Calculated properties

Cu₂ZnGeSe₂S₂ (C2, No. 5)
functional: r²SCAN
κ_L along the highest-κ direction at 300 K (r2SCAN, BTE): 6.57 W/(m·K)

β-V₃S
functional: r²SCAN
formation energy per atom: -0.63 eV/atom

Ba2LuBiO6 (R-3)
functional: DD-RSH-CAM with spin-orbit coupling
calculated electronic band gap: 4.56 eV

Cu3AsSe2S2 (Pmn21), temperature: 300
functional: HSE
BTE-predicted c-direction phonon thermal conductivity κ_ph at 300 K in HSE06: 2.56 W/(m·K)

Li₂Ag₅Cd₅ (C2/m, No. 12)
functional: r²SCAN
formation energy per atom: -0.13 eV/atom

Cd₅SeS₄ (112̄0) surface (R3m, No. 160)
functional: r2SCAN+rVV10
surface energy per unit area: 0.55 J m⁻²

Rb2DyP5O15 (Cc)
functional: r²SCAN
remark: 4f moments left out
magnetic moment per atom: 0.00 Bohr magnetons per atom

Pd₄Au₅ (411) surface (I4/mmm, No. 139)
functional: r²SCAN
workfunction: 5.23 eV

Hf₄AlC₂ (Cmcm, No. 63)
functional: r²SCAN
minimum over directions of the r2SCAN phonon-limited resistivity ρ at 300 K: 20.32 μΩ·cm

LiSc₃O₄ (I4/mmm, No. 139), gap: HSE06, wavelength: 365, period: 100, width: 30, height: 150
functional: an index that was given by hand
remark: with an index that was given by hand
WGP ER (λ = 365 nm): 0.0 dB
pass-axis transmittance of the wire grid at 365 nm: 59 %
n (film, λ = 365 nm): 0.96
k (film, λ = 365 nm): 0.32

ZnGaPS (R3m), (11-20) surface
functional: r²SCAN
surface energy per unit area: 0.73 J m⁻²

Zr4SiC3 (P63/mmc)
functional: r²SCAN
r2SCAN electron-phonon resistivity at 300 K in the lowest-resistivity direction, including any SOC correction: 28.22 μΩ·cm

Sc₇Cu₂Te₂ (Imm2, No. 44)
functional: r²SCAN
formation energy per atom: -0.59 eV/atom

ullmannite-type BiIrS
functional: strained cells' stresses (r2SCAN)
P-wave modulus M as provided to AMSET: 246 GPa

Fe2GeSi (P4/mmm), (001) surface, no spin
functional: r²SCAN
workfunction: 4.55 eV

Ag2MgGeS4 (Pc), temperature: 300
functional: r²SCAN
κ_L along the highest-κ direction at 300 K (r2SCAN, BTE): 0.66 W/(m·K)
average lattice thermal conductivity κ_L at 300 K without isotope scattering (Boltzmann transport equation, r2SCAN): 0.60 W/(m·K)
four-phonon scattering rate of heat-carrying phonons normalized to their total rate at 300 K (Boltzmann equation, r2SCAN functional): 25.4 %
κ-weighted median phonon MFP (r2SCAN, BTE, 300 K): 18.6 nm
lattice thermal conductivity κ_a at 300 K from r2SCAN BTE calculations: 0.59 W/(m·K)
lattice thermal cond. κ_latt ∥ b (T = 300 K, r2SCAN, Boltzmann eq.): 0.55 W/(m·K)